Relaxed structures from a DFT study of Ge on Al's site next to S on N's site in AlN (P63mc)

They can include metastable forms and reference structures, such as a clean host or a free molecule. Learned potentials proposed many of the starting structures, and made any amorphous part.

A periodic cell (Al149GeN149S, charge +2), relaxed in HSE06:
300
Lattice="15.5237 0 0 -7.7618 13.4439 0 0 0 14.9044" pbc="T T T"
Al 9.313 1.784 0.001
Al -1.548 4.478 0
Al 4.651 4.478 0
Al 0.004 7.171 -0.001
Al 3.099 7.171 -0.001
Al 9.313 7.167 0.027
Al -1.544 9.864 0.003
Al 4.647 9.864 0.003
Al -6.21 12.555 0.002
Al -3.1 12.552 0
Al 6.203 12.552 0
N -0.001 1.793 1.895
N 3.104 1.793 1.895
N 6.208 1.787 1.895
N 9.313 1.788 1.898
N 12.418 1.787 1.895
N -1.552 4.48 1.896
N 1.551 4.481 1.895
N 4.655 4.48 1.896
N 7.756 4.458 1.879
N 10.87 4.458 1.879
N -3.084 7.177 1.881
N 0.004 7.173 1.895
N 3.099 7.173 1.895
N 6.187 7.177 1.881
N -4.64 9.874 1.888
N -1.549 9.861 1.9
N 1.551 9.86 1.896
N 4.652 9.861 1.9
N 7.743 9.874 1.888
N 0 12.547 1.895
N 3.103 12.547 1.895
N -6.21 12.551 1.899
N -3.101 12.551 1.897
N 6.204 12.551 1.897
N 9.313 7.169 1.972
Al 7.704 6.239 2.418
Al 10.923 6.239 2.418
Al 9.313 9.023 2.412
Al 1.551 0.903 2.48
Al 4.656 0.899 2.478
Al 7.761 0.893 2.48
Al 10.866 0.893 2.48
Al 13.971 0.899 2.478
Al 0.002 3.584 2.48
Al 3.101 3.584 2.48
Al 6.2 3.573 2.476
Al 9.313 3.575 2.474
Al 12.427 3.573 2.476
Al -1.537 6.271 2.476
Al 1.551 6.272 2.478
Al 4.64 6.271 2.476
Al -3.094 8.965 2.473
Al 0.004 8.964 2.48
Al 3.099 8.964 2.48
Al 6.197 8.965 2.473
Al -4.651 11.669 2.474
Al -1.548 11.655 2.48
Al 1.551 11.652 2.479
Al 4.651 11.655 2.48
Al 7.754 11.669 2.474
N 7.72 6.25 4.314
N 10.906 6.25 4.314
N 9.313 9.007 4.315
N 1.551 0.899 4.379
N 4.654 0.897 4.376
N 7.762 0.896 4.379
N 10.865 0.896 4.379
N 13.973 0.897 4.376
N 0.001 3.584 4.379
N 3.102 3.584 4.379
N 6.202 3.579 4.376
N 9.313 3.59 4.381
N 12.424 3.579 4.376
N -1.545 6.272 4.377
N 1.551 6.272 4.375
N 4.648 6.272 4.377
N -3.11 8.96 4.385
N -0.001 8.963 4.38
N 3.104 8.963 4.38
N 6.213 8.96 4.385
N -4.656 11.66 4.38
N -1.553 11.651 4.38
N 1.551 11.651 4.378
N 4.656 11.651 4.38
N 7.759 11.66 4.38
Al 9.313 7.165 4.477
Al 7.751 4.469 4.948
Al 10.876 4.469 4.948
Al -3.091 7.162 4.948
Al 6.194 7.162 4.948
Al -4.653 9.873 4.911
Al 7.756 9.873 4.911
Al -0.001 1.795 4.961
Al 3.104 1.795 4.961
Al 6.208 1.785 4.957
Al 9.313 1.789 4.963
Al 12.419 1.785 4.957
Al -1.547 4.477 4.959
Al 1.551 4.481 4.961
Al 4.65 4.477 4.959
Al 0.007 7.171 4.958
Al 3.096 7.171 4.958
Al -1.547 9.862 4.96
Al 1.551 9.862 4.962
Al 4.65 9.862 4.96
Al 0.002 12.548 4.962
Al 3.1 12.548 4.962
Al -6.21 12.559 4.957
Al -3.097 12.556 4.956
Al 6.2 12.556 4.956
S 9.313 7.15 6.78
N -0.002 1.791 6.862
N 3.105 1.791 6.862
N 6.205 1.772 6.857
N 9.313 1.792 6.864
N 12.421 1.772 6.857
N 7.734 4.441 6.86
N 10.892 4.441 6.86
N -1.55 4.479 6.865
N 1.551 4.482 6.862
N 4.653 4.479 6.865
N -3.054 7.167 6.862
N 0.016 7.178 6.857
N 3.087 7.177 6.857
N 6.157 7.167 6.862
N -4.655 9.898 6.863
N -1.56 9.861 6.863
N 1.551 9.864 6.861
N 4.663 9.861 6.863
N 7.758 9.898 6.863
N 0.001 12.545 6.861
N 3.102 12.545 6.861
N -6.21 12.552 6.865
N -3.095 12.553 6.857
N 6.198 12.553 6.857
Al 4.656 0.898 7.449
Al 7.763 0.889 7.448
Al 10.864 0.889 7.448
Al 13.97 0.898 7.449
Al 6.179 3.537 7.449
Al 12.448 3.537 7.45
Al 0.006 3.581 7.449
Al 3.097 3.581 7.449
Al 1.551 6.272 7.449
Al 0.007 8.967 7.447
Al 3.096 8.967 7.447
Al 1.551 11.653 7.449
Al 1.551 0.912 7.45
Al 9.313 3.571 7.459
Al -1.494 6.267 7.451
Al 4.597 6.267 7.451
Al -3.071 8.951 7.467
Al 6.174 8.951 7.467
Ge 9.313 9.201 7.541
Al -4.637 11.725 7.461
Al -1.544 11.656 7.45
Al 4.647 11.656 7.45
Al 7.74 11.725 7.461
Al 7.494 6.119 7.565
Al 11.132 6.119 7.565
N 1.551 0.896 9.346
N 4.654 0.896 9.345
N 7.76 0.896 9.345
N 10.867 0.896 9.345
N 13.972 0.896 9.345
N 0 3.584 9.345
N 3.103 3.584 9.345
N 6.207 3.582 9.348
N 12.42 3.582 9.348
N -1.551 6.275 9.349
N 1.551 6.273 9.346
N 4.654 6.275 9.349
N -0.002 8.962 9.344
N 3.105 8.962 9.344
N -4.658 11.653 9.349
N -1.555 11.651 9.346
N 1.551 11.651 9.346
N 4.658 11.652 9.346
N 7.761 11.653 9.349
N 9.313 3.589 9.357
N 7.736 6.262 9.394
N 10.89 6.262 9.394
N -3.113 8.961 9.355
N 6.216 8.961 9.355
N 9.313 8.995 9.374
Al -0.001 1.795 9.937
Al 3.104 1.795 9.937
Al 6.208 1.785 9.939
Al 9.313 1.783 9.936
Al 12.419 1.785 9.939
Al -1.547 4.477 9.939
Al 1.551 4.481 9.936
Al 4.65 4.477 9.939
Al 0.007 7.172 9.94
Al 3.096 7.172 9.94
Al -1.541 9.865 9.939
Al 1.551 9.861 9.935
Al 4.644 9.865 9.939
Al 0.002 12.548 9.936
Al 3.101 12.548 9.936
Al -6.21 12.56 9.947
Al -3.096 12.557 9.943
Al 6.199 12.557 9.943
Al 7.755 4.45 9.975
Al 10.871 4.45 9.975
Al 9.313 7.138 9.955
Al -3.078 7.176 9.98
Al 6.181 7.176 9.98
Al -4.615 9.89 9.988
Al 7.718 9.89 9.988
N -0.001 1.792 11.831
N 3.104 1.792 11.831
N 6.208 1.791 11.832
N 9.313 1.79 11.83
N 12.418 1.791 11.832
N -1.553 4.481 11.832
N 1.551 4.482 11.831
N 4.656 4.481 11.832
N 0 7.171 11.832
N 3.103 7.171 11.832
N 9.313 7.177 11.836
N -1.554 9.86 11.832
N 1.551 9.859 11.83
N 4.657 9.86 11.832
N -6.21 12.548 11.836
N -3.106 12.546 11.834
N -0.001 12.547 11.831
N 3.104 12.547 11.831
N 6.209 12.546 11.834
N 7.761 4.479 11.857
N 10.866 4.479 11.857
N -3.102 7.173 11.859
N 6.205 7.173 11.859
N -4.66 9.859 11.856
N 7.763 9.859 11.856
Al 1.551 0.902 12.423
Al 4.655 0.898 12.422
Al 7.761 0.893 12.421
Al 10.866 0.893 12.421
Al 13.971 0.898 12.422
Al 0.002 3.584 12.42
Al 3.101 3.584 12.42
Al 6.199 3.578 12.427
Al 9.313 3.572 12.432
Al 12.427 3.578 12.427
Al -1.541 6.268 12.428
Al 1.551 6.273 12.421
Al 4.644 6.268 12.428
Al 7.758 6.272 12.44
Al 10.869 6.272 12.44
Al -3.093 8.967 12.438
Al 0.003 8.963 12.422
Al 3.1 8.963 12.422
Al 6.196 8.967 12.438
Al -4.657 11.665 12.433
Al -1.55 11.654 12.423
Al 1.551 11.651 12.419
Al 4.653 11.654 12.423
Al 7.76 11.665 12.433
Al 9.313 8.963 12.454
N 1.551 0.898 14.317
N 4.655 0.896 14.316
N 7.76 0.895 14.316
N 10.866 0.895 14.316
N 13.971 0.896 14.316
N 0.001 3.584 14.315
N 3.102 3.584 14.315
N 6.202 3.581 14.317
N 9.313 3.577 14.319
N 12.425 3.581 14.317
N -1.547 6.27 14.318
N 1.551 6.273 14.315
N 4.65 6.27 14.318
N 7.765 6.276 14.341
N 10.862 6.276 14.341
N -3.1 8.967 14.323
N 0 8.963 14.317
N 3.103 8.963 14.317
N 6.203 8.967 14.323
N -4.658 11.658 14.322
N -1.553 11.652 14.318
N 1.551 11.651 14.315
N 4.656 11.652 14.318
N 7.761 11.658 14.322
N 9.313 8.959 14.35
Al -0.001 1.794 14.902
Al 3.104 1.794 14.902
Al 6.208 1.788 14.903
Al 12.419 1.788 14.903
Al 1.551 4.481 14.902
Al 7.758 4.464 14.892
Al 10.869 4.464 14.892
Al -3.089 7.174 14.893
Al 6.192 7.174 14.893
Al -4.644 9.871 14.899
Al 1.551 9.861 14.903
Al 7.747 9.871 14.899
Al 0.001 12.548 14.903
Al 3.102 12.548 14.903

A periodic cell (Al149GeN149S), relaxed in HSE06:
300
Lattice="15.5237 0 0 -7.7618 13.4439 0 0 0 14.9044" pbc="T T T"
Al 3.112 1.792 -0.001
Al 6.218 1.784 0.01
Al 1.553 4.482 0.003
Al 4.66 4.48 0.003
Al 0.003 7.177 -0.001
Al 3.105 7.174 0.003
Al 6.208 7.169 0
Al 1.549 9.87 0.01
N 9.212 1.926 1.781
N 3.168 12.393 1.781
N -0.076 12.504 1.839
S 12.254 1.698 1.929
N 0.031 1.787 1.899
N 3.116 1.796 1.896
N 6.208 1.779 1.908
N -1.542 4.511 1.899
N 1.549 4.48 1.902
N 4.658 4.48 1.899
N 7.749 4.508 1.897
N 10.851 4.546 1.892
N -3.105 7.176 1.9
N 0.008 7.179 1.896
N 3.104 7.171 1.899
N 6.206 7.168 1.897
N 9.302 7.185 1.894
N -1.564 9.845 1.895
N 4.674 9.835 1.897
N 7.769 9.841 1.894
N -4.66 9.858 1.897
N 1.54 9.864 1.907
N -6.205 12.545 1.9
N -3.123 12.545 1.895
N 6.257 12.502 1.892
Al 7.773 0.847 2.505
Al 1.591 0.893 2.485
Al 4.665 0.892 2.484
Al 0.001 3.586 2.492
Al 3.109 3.586 2.484
Al 6.215 3.574 2.481
Al 9.304 3.625 2.478
Al -1.536 6.309 2.485
Al 1.555 6.277 2.484
Al 4.656 6.273 2.482
Al 7.753 6.284 2.484
Al 10.848 6.321 2.487
Al -3.108 8.966 2.486
Al 0 8.971 2.484
Al 3.098 8.972 2.481
Al 6.214 8.95 2.484
Al 9.316 8.964 2.485
Al -4.656 11.647 2.486
Al -1.579 11.636 2.473
Al 4.686 11.623 2.478
Al 7.793 11.613 2.487
Al 1.516 11.686 2.505
Al 14.159 0.772 2.573
Al 12.405 3.81 2.573
Ge 10.208 0.516 2.741
N 1.558 0.895 4.383
N 4.647 0.895 4.385
N 7.726 0.915 4.434
N 14.01 0.883 4.429
N -0.001 3.585 4.392
N 3.104 3.585 4.383
N 6.205 3.59 4.383
N 9.317 3.585 4.387
N 12.427 3.625 4.429
N -1.551 6.279 4.383
N 1.552 6.273 4.383
N 4.657 6.274 4.381
N 7.762 6.278 4.384
N 10.864 6.28 4.387
N -3.107 8.964 4.384
N -0.006 8.955 4.385
N 3.107 8.956 4.383
N 6.213 8.961 4.384
N 9.316 8.964 4.383
N -4.657 11.649 4.384
N 1.55 11.612 4.434
N 7.766 11.646 4.387
N -1.554 11.65 4.378
N 4.658 11.654 4.387
N 10.886 0.907 4.56
Al 0.028 1.8 5
Al 3.108 1.794 4.972
Al 6.186 1.802 4.982
Al 9.282 1.806 5.036
Al 12.451 1.811 4.992
Al -1.533 4.502 5
Al 1.558 4.485 4.971
Al 4.656 4.485 4.966
Al 7.756 4.484 4.966
Al 10.851 4.494 4.999
Al -3.104 7.175 4.972
Al 0.003 7.172 4.972
Al 3.107 7.168 4.966
Al 6.207 7.169 4.968
Al 9.31 7.175 4.972
Al 1.549 9.834 4.982
Al -4.656 9.859 4.97
Al -1.551 9.861 4.967
Al 4.656 9.852 4.966
Al 7.764 9.853 4.973
Al -6.205 12.546 4.972
Al -3.103 12.548 4.967
Al 0.002 12.549 4.975
Al 3.101 12.513 5.036
Al 6.213 12.528 4.999
N 0.011 1.797 6.887
N 3.103 1.795 6.868
N 6.194 1.8 6.88
N 9.302 1.804 6.915
N 12.441 1.806 6.892
N -1.543 4.489 6.887
N 1.555 4.483 6.868
N 4.654 4.484 6.865
N 7.758 4.486 6.865
N 10.864 4.486 6.887
N -3.103 7.171 6.867
N 0.001 7.167 6.868
N 3.105 7.166 6.865
N 6.208 7.169 6.865
N 9.313 7.172 6.867
N 1.551 9.842 6.88
N -4.658 9.859 6.866
N -1.553 9.857 6.866
N 4.659 9.853 6.865
N 7.763 9.857 6.867
N -6.208 12.549 6.867
N -3.107 12.548 6.866
N -0.004 12.545 6.876
N 3.109 12.531 6.915
N 6.212 12.543 6.887
Al 10.873 0.9 7.448
Al 1.561 0.894 7.461
Al 4.651 0.896 7.456
Al 7.744 0.894 7.457
Al 13.982 0.897 7.467
Al 0.01 3.591 7.465
Al 3.107 3.587 7.455
Al 6.204 3.59 7.455
Al 9.305 3.598 7.469
Al 12.425 3.594 7.467
Al -1.55 6.283 7.461
Al 1.554 6.275 7.455
Al 4.656 6.273 7.453
Al 7.759 6.277 7.451
Al 10.866 6.284 7.457
Al -3.105 8.965 7.452
Al -0.003 8.958 7.456
Al 3.106 8.955 7.455
Al 6.21 8.959 7.451
Al 9.315 8.963 7.454
Al -1.556 11.649 7.451
Al 1.542 11.637 7.457
Al 4.664 11.637 7.469
Al 7.77 11.646 7.457
Al -4.655 11.651 7.452
N 7.75 0.894 9.348
N 6.205 3.589 9.349
N 7.761 6.278 9.347
N 10.867 6.284 9.348
N -3.107 8.963 9.348
N 3.106 8.957 9.349
N 6.212 8.96 9.347
N 9.315 8.963 9.349
N -4.658 11.65 9.348
N -1.559 11.648 9.347
N 1.544 11.643 9.348
N 7.771 11.647 9.348
N 1.558 0.894 9.354
N 4.651 0.895 9.35
N 10.87 0.898 9.354
N 13.978 0.896 9.364
N 0.006 3.589 9.356
N 3.105 3.586 9.353
N 9.308 3.597 9.355
N 12.422 3.591 9.364
N -1.552 6.28 9.354
N 1.553 6.274 9.353
N 4.656 6.274 9.351
N -0.004 8.958 9.35
N 4.665 11.64 9.355
Al 0.012 1.796 9.933
Al 3.107 1.794 9.941
Al 6.202 1.795 9.931
Al 9.303 1.796 9.911
Al 12.421 1.794 9.934
Al -1.544 4.49 9.933
Al 1.557 4.484 9.943
Al 4.656 4.483 9.941
Al 7.752 4.488 9.935
Al 10.862 4.493 9.924
Al -3.105 7.175 9.938
Al 0.002 7.172 9.941
Al 3.105 7.169 9.941
Al 6.208 7.169 9.937
Al 9.311 7.173 9.935
Al 4.658 9.847 9.936
Al -4.657 9.859 9.935
Al -1.554 9.857 9.933
Al 1.551 9.851 9.931
Al 7.763 9.855 9.935
Al -6.205 12.545 9.938
Al -3.107 12.548 9.933
Al -0.007 12.544 9.926
Al 3.102 12.536 9.911
Al 6.218 12.538 9.924
N 0.014 1.798 11.826
N 3.106 1.795 11.837
N 6.2 1.797 11.824
N 9.296 1.802 11.801
N 12.422 1.794 11.849
N -1.54 4.491 11.826
N 1.555 4.483 11.84
N 4.655 4.482 11.837
N 7.751 4.488 11.826
N 10.862 4.497 11.811
N -3.104 7.172 11.833
N 0.002 7.171 11.837
N 3.105 7.168 11.837
N 6.207 7.169 11.833
N 9.311 7.172 11.831
N 1.551 9.849 11.824
N 4.657 9.846 11.826
N -4.657 9.859 11.831
N -1.554 9.854 11.827
N 7.762 9.855 11.831
N -6.208 12.548 11.833
N -3.11 12.549 11.827
N -0.007 12.544 11.817
N 3.104 12.528 11.801
N 6.221 12.536 11.812
Al 10.832 0.876 12.345
Al 1.56 0.895 12.421
Al 4.659 0.896 12.421
Al 7.749 0.894 12.397
Al 14 0.878 12.371
Al 0.004 3.587 12.42
Al 3.107 3.586 12.425
Al 6.207 3.583 12.423
Al 9.309 3.597 12.388
Al 12.418 3.619 12.371
Al -1.55 6.281 12.42
Al 1.554 6.275 12.425
Al 4.657 6.274 12.423
Al 7.759 6.275 12.42
Al 10.864 6.283 12.415
Al -3.105 8.965 12.419
Al 0 8.964 12.421
Al 3.102 8.962 12.423
Al 6.209 8.959 12.42
Al 9.315 8.963 12.417
Al -1.56 11.647 12.405
Al 1.544 11.642 12.397
Al 4.665 11.641 12.388
Al 7.768 11.645 12.415
Al -4.656 11.651 12.419
N 10.827 0.873 14.223
N 1.555 0.895 14.319
N 4.658 0.895 14.317
N 7.75 0.89 14.282
N 13.992 0.88 14.268
N -0.005 3.582 14.323
N 3.104 3.585 14.322
N 6.211 3.581 14.321
N 9.318 3.612 14.272
N 12.416 3.611 14.268
N -1.552 6.277 14.319
N 1.552 6.273 14.322
N 4.656 6.273 14.32
N 7.76 6.277 14.315
N 10.866 6.284 14.312
N -3.107 8.962 14.315
N -0.001 8.965 14.317
N 3.102 8.966 14.321
N 6.211 8.96 14.315
N 9.316 8.964 14.313
N -4.659 11.65 14.315
N -1.571 11.641 14.291
N 1.541 11.645 14.282
N 4.682 11.642 14.272
N 7.771 11.646 14.312
Al 12.398 1.78 14.587
Al 9.299 1.812 14.837
Al 3.114 12.525 14.837
Al 0.002 1.788 14.896
Al -1.556 4.485 14.896
Al 7.764 4.482 14.901
Al 10.859 4.493 14.888
Al -3.106 7.175 14.902
Al 9.31 7.174 14.898
Al -4.657 9.859 14.901
Al -1.555 9.86 14.9
Al 4.659 9.86 14.901
Al 7.763 9.853 14.898
Al -6.206 12.544 14.902
Al -3.105 12.545 14.9
Al -0.017 12.538 14.872
Al 6.216 12.536 14.888

A periodic cell (Al149GeN149S, charge -1, net moment 1 μB), relaxed in HSE06:
300
Lattice="15.5237 0 0 -7.7618 13.4439 0 0 0 14.9044" pbc="T T T"
Al 0 1.793 0.002
Al 3.103 1.788 0.002
Al 6.206 1.779 0.004
Al 9.316 1.782 -0.001
Al 12.421 1.79 0.001
Al -1.549 4.481 0.001
Al 1.546 4.479 0.005
Al -3.095 7.174 0
Al -0.005 7.172 0.01
Al 3.081 7.177 0.002
Al -4.647 9.869 0.005
Al -1.554 9.861 0.005
Al 1.545 9.863 0.009
Al 4.639 9.876 0.002
Al -3.105 12.548 0.004
Al -0.003 12.548 0.005
Al -6.207 12.552 0.002
Al 3.101 12.552 0.01
Al 6.208 12.554 0.005
N 7.762 4.461 1.834
N 9.332 7.18 1.834
N 0 1.792 1.9
N 3.103 1.787 1.898
N 6.209 1.774 1.893
N 9.315 1.775 1.889
N 12.421 1.787 1.896
N -1.547 4.482 1.896
N 1.549 4.481 1.901
N 4.639 4.461 1.873
N 10.882 4.473 1.878
N -3.089 7.179 1.889
N -0.004 7.173 1.906
N 3.077 7.182 1.889
N 6.201 7.175 1.884
N -4.641 9.869 1.894
N -1.551 9.861 1.903
N 1.546 9.862 1.907
N 4.633 9.876 1.889
N 7.771 9.884 1.873
N -3.104 12.547 1.901
N -0.001 12.545 1.903
N 3.1 12.549 1.906
N -6.206 12.551 1.898
N 6.208 12.55 1.901
Al 6.206 3.579 2.435
Al 9.321 3.578 2.436
Al 4.624 6.255 2.404
Al 7.792 6.257 2.369
Al 10.875 6.271 2.436
Al 6.209 9.001 2.404
Al 9.318 8.969 2.435
Al 1.552 0.896 2.486
Al 4.658 0.894 2.488
Al 7.764 0.895 2.489
Al 10.865 0.899 2.489
Al 13.971 0.898 2.488
Al -0.001 3.585 2.488
Al 3.099 3.578 2.485
Al 12.425 3.582 2.476
Al -1.555 6.273 2.489
Al 1.543 6.274 2.491
Al -3.103 8.961 2.489
Al -0.003 8.964 2.492
Al 3.098 8.966 2.489
Al -4.655 11.652 2.488
Al -1.553 11.652 2.49
Al 1.549 11.654 2.492
Al 4.653 11.66 2.491
Al 7.765 11.66 2.485
N 7.792 6.256 4.248
N 6.188 3.577 4.322
N 9.334 3.576 4.319
N 4.62 6.248 4.292
N 10.883 6.261 4.32
N 6.214 9.008 4.292
N 9.31 8.985 4.323
N 1.552 0.897 4.381
N 4.657 0.894 4.384
N 7.765 0.9 4.386
N 10.868 0.899 4.383
N 13.974 0.895 4.384
N 0.002 3.583 4.384
N 3.095 3.578 4.38
N 12.437 3.574 4.364
N -1.554 6.271 4.384
N 1.548 6.273 4.388
N -3.107 8.958 4.386
N 0 8.964 4.389
N 3.108 8.961 4.392
N -4.655 11.653 4.384
N -1.552 11.651 4.387
N 1.551 11.651 4.389
N 4.656 11.656 4.388
N 7.763 11.663 4.38
Al 6.209 7.17 4.598
Al 4.657 4.477 4.941
Al 7.763 4.466 4.868
Al 10.876 4.476 4.931
Al 9.327 7.176 4.869
Al 7.766 9.861 4.941
Al 0.001 1.792 4.969
Al 3.105 1.788 4.966
Al 6.211 1.803 4.964
Al 9.317 1.812 4.974
Al 12.421 1.793 4.968
Al -1.552 4.479 4.968
Al 1.551 4.479 4.97
Al -3.12 7.158 4.974
Al -0.008 7.169 4.971
Al 3.112 7.163 4.964
Al -4.666 9.852 4.964
Al -1.558 9.857 4.974
Al 1.552 9.859 4.976
Al 4.667 9.856 4.964
Al -6.206 12.55 4.966
Al -3.104 12.547 4.972
Al 6.21 12.55 4.97
Al -0.001 12.553 4.974
Al 3.102 12.555 4.971
N 7.76 4.315 6.698
N 9.453 7.253 6.701
N 10.924 4.448 6.816
S 6.255 7.144 6.801
N 0.004 1.79 6.868
N 3.099 1.777 6.864
N 6.199 1.784 6.864
N 9.33 1.793 6.872
N 12.431 1.782 6.867
N 4.62 4.444 6.855
N -1.537 4.476 6.867
N 1.548 4.476 6.873
N -3.098 7.156 6.872
N -0.019 7.174 6.867
N 3.046 7.164 6.872
N -4.656 9.872 6.864
N -1.557 9.859 6.87
N 1.549 9.86 6.874
N 4.633 9.913 6.872
N 7.776 9.91 6.855
N -3.104 12.547 6.868
N -6.199 12.56 6.865
N -0.003 12.551 6.87
N 3.092 12.562 6.867
N 6.212 12.554 6.873
Al 7.769 0.912 7.448
Al 6.218 3.589 7.434
Al 12.435 3.576 7.445
Al -3.115 8.949 7.449
Al 9.314 8.953 7.434
Al 1.553 0.896 7.455
Al 4.659 0.892 7.451
Al 10.866 0.907 7.455
Al 13.976 0.9 7.457
Al -0.001 3.58 7.457
Al 3.086 3.551 7.455
Al 9.342 3.611 7.469
Al 4.459 6.161 7.545
Al 10.856 6.236 7.469
Al -1.563 6.269 7.455
Al 1.504 6.27 7.457
Al -0.008 8.964 7.455
Al 3.102 8.964 7.462
Al 6.208 9.191 7.545
Al -4.652 11.651 7.451
Al -1.554 11.652 7.453
Al 1.547 11.658 7.455
Al 4.636 11.696 7.457
Al 7.782 11.685 7.455
Ge 8.296 5.962 7.687
N 4.656 0.898 9.349
N 6.224 3.602 9.347
N 12.421 3.584 9.349
N 9.307 8.942 9.347
N -4.659 11.651 9.349
N 1.553 0.896 9.353
N 7.761 0.893 9.351
N 10.873 0.891 9.353
N 13.975 0.897 9.354
N 0.002 3.582 9.354
N 3.108 3.584 9.357
N 9.318 3.553 9.394
N -1.545 6.271 9.353
N 1.541 6.272 9.355
N 4.621 6.27 9.402
N 10.895 6.287 9.394
N -3.103 8.964 9.352
N -0.003 8.963 9.353
N 3.101 8.965 9.364
N 6.195 8.996 9.402
N 7.765 11.649 9.357
N -1.554 11.652 9.35
N 1.551 11.653 9.353
N 4.653 11.662 9.355
Al 0.001 1.792 9.94
Al 3.107 1.789 9.94
Al 6.214 1.8 9.931
Al 12.418 1.795 9.937
Al -1.555 4.481 9.937
Al 1.551 4.479 9.941
Al 10.859 4.486 9.948
Al -0.007 7.171 9.943
Al -4.661 9.852 9.931
Al -1.557 9.862 9.937
Al 1.544 9.864 9.941
Al -6.206 12.548 9.94
Al -3.105 12.548 9.935
Al -0.005 12.55 9.937
Al 6.211 12.55 9.941
Al 3.1 12.553 9.943
Al 9.318 1.777 9.953
Al 4.67 4.472 9.97
Al 7.776 4.466 10.05
Al -3.09 7.174 9.953
Al 3.075 7.177 9.974
Al 4.636 9.882 9.974
Al 7.776 9.853 9.97
Al 6.159 7.2 10.059
Al 9.336 7.167 10.052
N 7.722 6.299 10.176
N 0.001 1.792 11.837
N 3.101 1.789 11.835
N 6.197 1.773 11.83
N 9.325 1.761 11.849
N 12.422 1.789 11.836
N -1.547 4.48 11.836
N 1.548 4.481 11.837
N -3.072 7.177 11.849
N -0.003 7.174 11.838
N -4.647 9.88 11.831
N -1.551 9.863 11.835
N 1.543 9.864 11.838
N -3.105 12.548 11.832
N -0.003 12.544 11.835
N 3.099 12.548 11.838
N -6.209 12.553 11.835
N 6.208 12.552 11.837
N 4.652 4.478 11.862
N 10.874 4.477 11.85
N 3.064 7.176 11.859
N 4.632 9.891 11.859
N 7.762 9.865 11.862
N 7.762 4.364 11.951
N 6.074 7.248 11.962
N 9.417 7.23 11.952
Al 7.744 6.285 12.195
Al 1.551 0.897 12.424
Al 4.653 0.889 12.42
Al 7.759 0.894 12.42
Al 10.872 0.89 12.427
Al 13.973 0.899 12.423
Al -0.002 3.583 12.423
Al 3.096 3.579 12.424
Al 9.333 3.552 12.448
Al 12.424 3.582 12.421
Al -1.544 6.273 12.427
Al 1.531 6.271 12.432
Al 10.905 6.273 12.448
Al -3.104 8.967 12.42
Al -0.005 8.965 12.425
Al 3.092 8.97 12.433
Al -4.653 11.659 12.42
Al -1.554 11.652 12.421
Al 1.548 11.655 12.425
Al 4.649 11.672 12.432
Al 7.762 11.662 12.424
Al 6.196 3.552 12.456
Al 4.609 6.277 12.469
Al 6.183 9.003 12.469
Al 9.336 8.991 12.457
N 1.55 0.897 14.32
N 4.651 0.891 14.317
N 7.759 0.89 14.317
N 10.873 0.891 14.322
N 13.974 0.898 14.319
N 0 3.582 14.319
N 3.087 3.575 14.316
N 6.184 3.562 14.338
N 9.339 3.566 14.335
N 12.434 3.576 14.316
N -1.544 6.271 14.322
N 1.537 6.27 14.325
N 7.754 6.279 14.256
N 10.896 6.262 14.335
N -3.101 8.968 14.317
N -0.003 8.964 14.324
N 3.093 8.969 14.324
N 9.321 8.996 14.339
N -4.655 11.66 14.318
N -1.553 11.652 14.321
N 1.55 11.653 14.324
N 4.653 11.666 14.325
N 7.761 11.672 14.316
N 4.624 6.264 14.358
N 6.202 8.997 14.358
Al 7.763 4.488 14.825
Al 6.216 7.167 14.847
Al 9.309 7.166 14.825
Al 4.641 4.464 14.897
Al 10.881 4.473 14.898
Al 7.768 9.882 14.897
